DFT results

CoIr3Sb4P4 [No. 1]
functional: HSE06
energy of mixing from IrSbP and CoSbP in the P21/c structure: 16.13 meV/atom